First-principles data

RuZrSi2(010) [Pmc2_1, orthorhombic] (7.1 Å thick film) was studied in PBE (remark: doubtful: it includes the strain energy of another functional's geometry), where its surface energy σ equals 2.47 J/m2.

Within PET-OMAD-S (machine-learned potential), AlGa2InAs2N2 [Cm, monoclinic] is found to have a bulk modulus K of 97 GPa.

Within rigid-ion Morse (force field), t-ZrO2(100) (7.2 Å thick film) (remark: doubtful) is found to have a surface energy σ of 2.43 J/m2. Measurements on ZrO2 (tetragonal, P42/nmc) find a mean surface energy of 0.9 J/m² (powder, nanostructure, surface enthalpy, nanocrystalline, area from XRD crystallite size, oxide melt solution calorimetry).

TaNbN2 [P-6] was studied in PBEsol, where its formation energy equals -1.37 eV atom⁻¹.

A neutral Ga vacancy (site 2 of 3) in GaAlSb2 [P3m1] (36-atom cell, from the pure elements) was studied in TPSS (remark: doubtful: it includes the strain energy of another functional's geometry), where its ΔE_f equals 1.87 eV.

ZnMg2As2P4 [P-42m, tetragonal] was studied in PBEsol (remark: doubtful: it includes the strain energy of another functional's geometry), where its formation energy equals 0.02 eV atom⁻¹.

MoSi2-type Hf2Cu [I4/mmm] (under -0.8% of biaxial strain in the (001) plane) was studied in PBEsol, where its lattice constant a equals 3.109 Å and its lattice parameter c equals 11.13 Å. As measured, unstrained Hf2Cu (C11b, I4/mmm) has a = 3.164, c = 11.153 Å.

TaTi3Si8 [Cm, monoclinic] was studied in PBE, where its near-Fermi-level density of states (DOS, window half-width ≈ 0.4 eV) equals 0.335 states/eV per atom.

B4N3P(010) [Cm, monoclinic] (5.4 Å thick film) was studied in HSE06@PBE, where its IP equals 6.41 eV.

Nb on the Hf site (NbHf) in HfLi2O3 [C2/m, monoclinic] (16.7% Nb substitution) was studied in HSE06 (remark: doubtful), where its total magnetic moment per cell equals 1 Bohr magnetons and its max. atomic spin moment m_s equals 0.792 Bohr magnetons.

Within PBEsol, ZnMnCdTe3 [Imm2, orthorhombic] is found to have a max. atomic spin moment m_s of 4.111 Bohr magnetons.

Within PBE, Zn4ScNaN4(100) [P2/m, monoclinic] (17.3 Å thick film) is found to have an IP of 3.38 eV.

The (10-10) surface of Pb3STe2 [P-3m1] (11.7 Å film) was studied in HSE03, where its theoretical bandgap energy equals 0.74 eV.

Within PBE, Li2SbNbO6(11-20) [R-3, rhombohedral] (5.2 Å thick film) is found to have an EA of 4.13 eV.

A slab cut parallel to the (001) plane of SiO2 (approximately 7 Å thick, with Se on the outermost O sites) was studied in HSE06@PBE, where its theoretical bandgap energy equals 3.54 eV.

In5AlAs6(010) [Cm, monoclinic] (12.7 Å thick film) was studied in PBEsol, where its EA equals 4.21 eV.

Within PBEsol, β-MnNi(110) (10.3 Å thick film) is found to have a theoretical bandgap energy of 0.00 eV. In the lab, bulk MnNi (L1_0, P4/mmm) shows a band gap of 0 eV (a metal, no gap).

In5NAs4(11-20) [R3m, rhombohedral] (6.3 Å thick film) was studied in PET-MAD-S 1.6 (machine-learned potential), where its surface energy σ equals 0.54 J/m2.

rocksalt InP [Fm-3m, cubic] was studied in r2SCAN (remark: doubtful), where its near-Fermi-level density of states (DOS, window half-width ≈ 0.4 eV) equals 0.427 states/eV per atom.

rocksalt ScP [Fm-3m, cubic] was studied in LDA, where its max. Γ phonon freq. (computed cell) equals 341.0 cm^-1.

A 2D sheet of InTe [P-6m2, hexagonal] (3 layers thick) was studied in PBEsol, where its IP equals 4.86 eV.

Within SevenNet-l3i5 (machine-learned potential), RuHfSr2O6 [I4/m, tetragonal] is found to have a min. optical phonon freq. at Γ (imag. as negative) of -46.10 cm^-1.

Neutral antisite Zn on the Be sublattice (ZnBe) (site 2 of 2) in ZnBe3O4 [I-42m, tetragonal] (in-plane strain: +0.5% biaxial, plane: (001), cell size: 32 atoms, μ_i = μ_i(pure element)) was studied in MACE-MPA-0 (machine-learned potential), where its ΔE_f equals 3.13 eV.

Within PBEsol, BaSiN2(001) [Cmce, orthorhombic] (3.8 Å thick film) is found to have an EA of 1.50 eV.